{"compound": "InGaZnO4 in the R3m structure with 11.1% W occupancy of the Ga positions (dopant density 1.4×10²¹ cm⁻³)", "system": "crystal with separate Ga and Zn layers, neutral dopants in a periodic supercell, undoped r2SCAN lattice parameters, C_s site symmetry, without SOC", "method": "TASK on r2SCAN geometries", "remark": "not checked against measurements; another form is close in energy, and other methods may prefer it", "Fermi level above the conduction band edge (undoped host with as many electrons in jellium) [eV]": 1.261}
{"compound": "4H-SiC (P63mc) with Sn on 2.78% of the C sites (1.3×10²¹ cm⁻³)", "system": "periodic array of neutral dopants, site beside 4 Si (hexagonal), at the undoped r2SCAN lattice, site symmetry 3m, no spin-orbit coupling", "method": "TASK on r2SCAN geometries", "remark": "not checked against measurements", "calculated band gap of the undoped host [eV]": 2.955}
{"compound": "reaction [NbO(OH)3(H2O)2] + NH3 ⇌ [NbO(NH3)(OH)3(H2O)] + H2O in aqueous solution", "method": "ωB97M-V/SMD//B3LYP-D4 with 12 explicit outer waters", "remark": "not checked against measurements, and ωB97M-V/SMD's mean absolute error on binding constants is 1.8 log units", "log10 of the equilibrium constant at 25 °C": 3.0, "standard Gibbs energy of reaction at 25 °C [kJ/mol]": -17.1}
{"compound": "La- and Nb-codoped o-HfO2 (Pca2₁), La at 6.25% and Nb at 6.25% of the cation sublattice", "system": "(001) film, 0% epitaxial strain, one Hf28La2Nb2O64 SQS supercell", "method": "r2SCAN+rVV10", "remark": "not checked against measurements", "lattice constant a [Å]": 5.257, "lattice constant b [Å]": 5.058, "lattice constant c [Å]": 5.081}
{"compound": "a Ge dangling bond (backed by three Ge) near the interface of GeO2 on Ge(001)", "system": "1.4 Å into the Ge from interface 2", "method": "TASK", "remark": "one site in one model; one charge is only metastable; the same calculation in HSE06 failed its lab check on Si and SiC", "transition level above valence band of Ge (+1/0) [eV]": -0.68}
{"compound": "NH3-aided aqueous reaction of water with the SiO2 model cluster Si(OH)F2-OSiH3 that breaks the Si–O bond", "system": "3 additional explicit waters, etchant concentration 1 mol/L, associative mechanism, alternative to the lowest-energy path located", "method": "ωB97M-V/C-PCM//B3LYP-D4", "remark": "this method missed its lab check", "Gibbs energy barrier at 25 °C (largest rise from the reactants or any minimum reached first) [kJ/mol]": 65.9}
{"compound": "Si-Cl scission by HF2⁻ (aq., SiH(SiH3)2-Cl cluster for post-halogen-etch Si)", "system": "with 3 extra explicit water molecules and 1 M etchant, via an associative route", "method": "DLPNO-CCSD(T)/CBS//B3LYP-D4 plus ωB97M-V/SMD solvation", "remark": "this method missed its lab check", "Gibbs energy of the reactant complex relative to the separated reactants (25 °C) [kJ/mol]": 22.3, "Gibbs energy of the intermediate relative to the separated reactants (adduct, 25 °C) [kJ/mol]": -3.8, "Gibbs energy of the product complex relative to the separated reactants (25 °C) [kJ/mol]": -22.8}
{"compound": "reaction MoBr4(g) + 8 SiH2I2(g) → MoSi2(s) + 4 SiI4(g) + 2 SiBr2(g) + 8 H2(g)", "method": "rev-vdW-DF2", "remark": "this method missed its lab check, putting depositions too far uphill", "electronic reaction energy [eV]": -1.41, "reaction free energy with each gas at 1 bar (200 °C) [eV]": -3.69, "reaction free energy with each gas at 1 bar (300 °C) [eV]": -4.10, "reaction free energy with each gas at 1 bar (400 °C) [eV]": -4.52}
{"compound": "CHCHO* dissociation into HCO* and CH* on W(110)", "method": "optB88-vdW//rev-vdW-DF2", "remark": "not checked against measurements", "reaction energy (each species adsorbed separately) [eV]": -0.86}
{"compound": "a shorted capacitor of polar (Pca21) Hf0.5Zr0.5O2 (001) between W(110) electrodes", "system": "8 cation planes thick, ordered alloy, bcc W strained to fit the film, abrupt single-domain model, polarization counted from cubic fluorite, with La in place of all the outermost cations and 1/2 O removed for each outermost cation at its top interface", "method": "LDA on r2SCAN+rVV10 geometries", "remark": "not checked against measurements; such voltages were far off in lab checks, mostly with the wrong sign", "built-in voltage (top electron barrier minus bottom, at zero displacement field) [V]": 0.19}
{"compound": "dehydrated a-SiO2 surface carrying free OH groups (1.4 per nm²) alongside strained, exposed Si atoms", "system": "N atom (bonded to H and 2 Si, and to Si of the surface) of intact adsorbed SiMe3(NHSiMe3), 0.69 nm⁻² coverage", "method": "PBEsol ΔSCF on r2SCAN+rVV10 geometries", "remark": "its lab check passed, but had no case like this; one small patch, and a learned potential made the glass; the surface is metastable, as it has a lower form", "core-level N 1s binding energy (from the vacuum level of the adsorbate-free surface, calibrated to one measured line) [eV]": 405.33}
{"compound": "MoF6 adsorbed at the bare (100) face of cubic TaN, distorted", "system": "molecular adsorption, coverage 0.65 nm⁻²", "method": "rev-vdW-DF2", "remark": "the same calculation in r2SCAN+rVV10 missed its lab check; the thin slab distorts; the surface is metastable, as it has a lower form; at best metastable, as a reacted form is lower in r2SCAN+rVV10", "adsorption energy (negative if bound) [eV]": -4.96}
{"compound": "gaseous MoBr3", "system": "10 Pa mixed with 100 Pa of N2", "method": "unimolecular rate theory on CCSD(T)//PBE0-D3(BJ)", "remark": "the same calculation in ωB97M-V missed its lab check on main-group rates", "log10 of an upper bound on the total one-step unimolecular decomposition rate in s⁻¹ (100 °C)": -30.5, "log10 of an upper bound on the total one-step unimolecular decomposition rate in s⁻¹ (200 °C)": -21.5, "log10 of an upper bound on the total one-step unimolecular decomposition rate in s⁻¹ (300 °C)": -15.7, "log10 of an upper bound on the total one-step unimolecular decomposition rate in s⁻¹ (400 °C)": -11.6}
{"compound": "amorphous indium gallium zinc oxide (In:Ga:Zn = 10:1:1 in atomic ratio) with interstitial hydrogen", "system": "site-averaged", "method": "DFT-r2SCAN", "remark": "a learned potential made the glass; not checked against measurements; in r2SCAN it would probably ionise first at some sites", "lowest single-hop barrier (charge -1, H moves among the metals) [eV]": 0.82}
{"compound": "gas-phase dissociative ionization e⁻ + InMe2(OCH2CF3) → InMe2⁺ + OCH2CF3 + 2 e⁻", "method": "r2SCAN-D4//ωB97X-D3(BJ)", "remark": "not checked against measurements", "thermochemical threshold energy at 0 K [eV]": 9.40}
{"compound": "a free-standing (011) film of 7 cation layers cut from monoclinic (P21/c) ZrO2", "system": "bare", "method": "r2SCAN+rVV10", "remark": "this method missed its lab check", "change from the bulk in the spacing between cation layers 1 and 2 (counted from the face with the higher vacuum level) [%]": -4.8, "change from the bulk in the spacing between cation layers 2 and 3 (counted from the face with the higher vacuum level) [%]": 1.2, "change from the bulk in the spacing between cation layers 3 and 4 (counted from the face with the higher vacuum level) [%]": 0.6, "change from the bulk in the spacing between cation layers 4 and 5 (counted from the face with the higher vacuum level) [%]": -2.4, "change from the bulk in the spacing between cation layers 5 and 6 (counted from the face with the higher vacuum level) [%]": 5.8, "change from the bulk in the spacing between cation layers 6 and 7 (counted from the face with the higher vacuum level) [%]": -17.0}